r²SCAN+rVV10 gives a C atom (bonded to H, N and C; one of 2 alike) of intact adsorbed pyridine on hydroxylated anatase TiO2(001) surface (4.7 terminal OH/nm²) (adsorption density 0.78 nm⁻²) (remark: the real surface's full reconstruction is left out) an internuclear distance of the carbon-hydrogen bond of 1.08 Å, an internuclear distance of the carbon-nitrogen bond of 1.34 Å, a C–C bond length of 1.38 Å and a vertical distance above the highest heavy atom of the adsorbate-free surface of 1.3 Å.
ωB97M-V/SMD//B3LYP-D4 predicts that Si(OH)3(OS(O)2(OH)) + H2O2 → H2SO4 + Si(OH)3(OOH) (in water) (undissociated solutes at 1 mol L⁻¹ in pure water, no explicit solvent molecules) (remark: checked against only a few measurements) has a free-energy change ΔG from reactants to products at 25 °C of 9.4 kJ/mol and an electronic energy of reaction of 18.1 kJ/mol.
LAK ΔSCF on r²SCAN geometries predicts that an N atom (bonded to 6 Ti at 2.10 to 2.20 Å; 2.9 Å from the defect's centre; 4.3 Å into the electrode from the electrode's other outer plane) at O on N's site (4.3 Å into the electrode from the electrode's outer plane) in a stack of TiN(001)/m-ZrO2(010)/TiN(001) stack with 5.5 extra O atoms per nm² (remark: atoms' shifts narrowly missed their lab check; one small model of the interface) has a ΔBE (N 1s, same atom, with defect minus without) of -0.05 eV.
PBEsol on rescaled r²SCAN geometries predicts that a free-standing 0.74 nm diameter [10-10] nanowire of Cu2Al3 [P-3m1] (21 atoms per repeat, as Al13Cu8) (remark: partly reconstructed from the ideal cut) has a Fermi-level DOS per atom of 0.406 states/(eV atom).
TASK gives a Si vacancy with added 2 H near the interface of pseudomorphic Si0.5Ge0.5 on Si(001) (3.4 Å on the silicon side of interface no. 1) (remark: one site in one model; the same calculation in HSE06 missed its lab check) an energy of the 0/-1 transition level relative to the valence-band edge of Si0.5Ge0.5 of 0.31 eV.
PBE0-D3(BJ)/SMD//B3LYP-D4 predicts that the reaction of the F⁻ anion with SiH2(GeH3)–OH (model compound for SiGe) that cleaves the Si–O linkage in water (3 additional explicit water molecules, 1 M etchant, associative mechanism) (remark: this method missed its lab check; rough, as its top isn't a saddle) has an activation free energy at 25 °C (largest rise from the reactants or any earlier minimum) of 82.0 kJ/mol and a log10 of the Eyring rate constant per bond (s⁻¹) at 25 °C and 1 M etchant of -1.6.
RPBE//r²SCAN+rVV10 gives the ligand transfer F* + B(CH3)3 → CH3* + BF(CH3)2, which hands CH3 to the added Al atom (originally bonded to 5 F) on α-AlF3(01-12) with an added AlF3 monomer (periodic surface cell, 1.92 nm² in area) (remark: r2SCAN+rVV10 missed its lab check on barriers; a higher saddle may lie on the way; the saddle covers only a later part of the step; the saddle covers only part of the step) a reverse activation energy from the adsorbed products of 0.54 eV.
rev-vdW-DF2 predicts that Si2H6 adsorbed on Si-terminated NiSi2(111) precovered with 15.6 Si per nm² (1.15 nm² cell) (remark: this method missed its lab check on clean surfaces) has an adsorption energy (negative values indicate binding) of -0.32 eV and an adsorption energy difference from the bare surface (positive if weaker) of 0.04 eV.
harmonic transition-state theory on optB88-vdW//rev-vdW-DF2 gives RuOF4* dissociation to RuF4* + O* on Zn/Ru(0001) with 15.7 Zn atoms/nm² (slab area 1.02 × 10⁻¹⁴ cm² per cell) (remark: the same calculation in rev-vdW-DF2 missed its lab check on clean surfaces' barriers; an adsorbed state may be short-lived; the barrier may be far too high, as the path may not begin at the reactant's lowest pose; may be too fast, as any rise to the separated fragments isn't counted) a log10 of the rate constant of the forward reaction in s⁻¹ at 200 °C of 7.1, a log10 of the rate constant of the forward reaction in s⁻¹ at 300 °C of 7.9 and a log10 of the rate constant of the forward reaction in s⁻¹ at 400 °C of 8.5.
r²SCAN+rVV10//rev-vdW-DF2 gives cyclo[C(CH2CH3)CH2CH2CH2CH]* → cyclo[C(CH2CH3)CH2CH2CHCH]* + H* on Al/Ru-terminated RuAl(110) (remark: not checked against measurements; the slab's lower magnetic state isn't used) a reaction energy with each species adsorbed separately of -0.56 eV.
ωB97X-D3(BJ) gives the gas-phase ligand exchange WO2Cl2 + In(CH3)3 → WO2(CH3)Cl + In(CH3)2Cl a d(W–C) of the new bond in the first product of 2.10 Å, a Mayer bond order (MBO) of the newly formed W–C bond in the first product of 1.06, a W Hirshfeld charge (first product) of 0.79 e, a length of the newly formed In–Cl bond in the second product of 2.36 Å, a Mayer bond order of the second product's new indium–chlorine bond of 0.92 and a Hirshfeld atomic charge of In in the second reaction product of 0.62 e.
HSE06 ΔSCF predicts that a Si atom (bonded to 3 Si at 2.37 to 2.45 Å; 3.2 Å from the defect's centre; 0.8 Å into the Si from the interface) at an O vacancy with added F (charge -1; 2.1 Å into the amorphous Si4O5N2 from the interface) in a stack of Si4O5N2-on-silicon system with (001) substrate orientation (remark: atoms' shifts narrowly missed their lab check; one small model of the interface; the frozen core made Si's shifts 12% too large in test molecules) has a ΔBE (Si 2p, same atom, with defect minus without) of -2.36 eV.